{"formula": "melt-quenched amorphous InGaZnO4 (quench rate 270 K/ps)", "case": "O atom (bonded to 2 In and 2 Zn; 3.07 Å from the defect) at interstitial H (charge -1; as a hydroxyl; nearest metals Zn at 2.2 Å, Zn at 2.3 Å, In at 2.5 Å, In at 2.6 Å and In at 2.7 Å)", "xc": "HSE06 on r2SCAN geometries", "remark": "such values missed their lab check; a learned potential made the glass; metals trap two of the electrons, and in HSE06 such forms are almost never as stable as charge +1; includes a lasting rearrangement of the glass", "¹⁷O quadrupolar coupling constant C_Q [MHz]": -2.21}